[LAK on r2SCAN geometries] amorphous In-Ga-Zn oxide (In:Ga:Zn = 5:1:3), In atom (bonded to 6 O; 3.89 Å from the defect) at an O vacancy holding two H (charge 0; as two H on metals; the missing O was bonded to 2 In and 1 Zn; nearest metals In at 2.1 Å, In at 2.1 Å, Zn at 2.2 Å, In at 3.2 Å and Zn at 3.2 Å) (remark: such values missed their lab check, which had only other elements; a learned potential made the glass): ¹¹⁵In quadrupolar coupling constant C_Q = 160 MHz
[r2SCAN] tetragonal P42/nmc Hf0.5Zr0.5O2 with Cr substituting 12.5% of the cation sites and charge-compensating vacancies on 3.12% of the O sites, zero pressure, one Hf14Zr14Cr4O62 SQS (remark: not checked against measurements; the tetragonal cell is distorted, and is tetragonal only on average): ε∞ (mean) = 4.98
[r2SCAN] indium gallium zinc oxide [R3m], arsenic at an interstitial site (remark: the guest may have taken a host atom's site): Bader charge on As for defect charge state q = +5 = 2.81 e
[LDA on r2SCAN+rVV10 geometries] a free-standing (112) film of 6 cation layers cut from anatase (I41/amd) TiO2, with 1 HF taken up on each face per 29 Å² cell (remark: not checked against measurements; these methods wrongly put other TiO2 phases below rutile): energy relative to bulk rutile (P42/mnm) and isolated HF at 0 K = -9.9 meV per cation, relative energy of the corresponding bulk phase (bulk rutile, P42/mnm, taken as zero) = -35.8 meV per cation
[PBEsol on HSE06 geometries] low quartz (silica), complex of a nitrogen substitutional on oxygen and copper at an interstitial site, charge +2, spin 1, about C1 symmetry, nucleus: Si with 3 O at 1.57 to 1.64 Å and 1 N at 1.77 Å, 1.77 Å from the atom with the most spin, mean of 2 alike: spin-up minus spin-down electron count in the atom's Voronoi cell = 0.001 electrons
[LAK] LiIrB [Fddd], crystal structure from r²SCAN, cell edges a, b, c in order of increasing length: ρ₀λ product along a (constant mean free path approximation) = 56.9 ×10⁻¹⁶ Ω m², b-axis ρ₀λ figure of merit in the constant-mean-free-path approximation = 41.2 ×10⁻¹⁶ Ω m², ρ₀λ product along c (constant mean free path approximation) = 80.2 ×10⁻¹⁶ Ω m², ρλ product (constant mean free path, from the direction-averaged conductivity) = 55.2 ×10⁻¹⁶ Ω m²
[PW6B95-D3(BJ)//ωB97X-D3(BJ)] gas-phase protolysis Rh(cod)Cp + HI → Rh(cod)I + CpH, cod: 1,5-cyclooctadiene (remark: the same calculation in ωB97M-V missed its lab check on transition metals' reaction enthalpies): ΔH_rxn at 298 K = 48.0 kJ mol⁻¹
[PBE0-D3(BJ)//ωB97X-D3(BJ)] CO⁺ + CoBr(CO) + 2e⁻ fragmentation channel of gas-phase CoBr(CO)2 under electron impact (remark: not checked against measurements): thermochemical threshold Eth(0 K) = 14.99 eV
[rev-vdW-DF2] bare (0001)-oriented cobalt surface, ordered monolayer of the sulfonic acid C12H26O3S (R-SO3H → RSO3* + ½ H2, R = dodecyl), molecules packed at 3.81 per nm², 1 to a cell (remark: this kind of calculation missed its lab check; such tilts were far too large): angle between the chain axis and the surface normal = 51 °
[PBE0-D3(BJ)/SMD//B3LYP-D4] Si-Si bond cleavage in SiH2(OH)-SiH(SiH3)2 (a cluster model of silicon) by HF in aqueous solution, with 3 extra explicit water molecules and 1 M etchant, via an associative route (remark: this method missed its lab check): Gibbs free energy change from the separated reactants to the product complex at 25 °C = -67.1 kJ mol⁻¹
[ωB97M-V//ωB97X-D3(BJ)] gas-phase dissociation GaMe(NH2)2⁻ → GaMe(NH2) + NH2⁻ (remark: not checked against measurements; the ion is at best metastable): 0 K dissociation energy = 2.83 eV
[RPBE//rev-vdW-DF2] surface reaction AlHF2_ads → AlHF_ads + F_ads on CoAl(110), Al/Co termination (remark: this method puts whole depositions too far uphill): reaction energy with each species adsorbed separately = 0.70 eV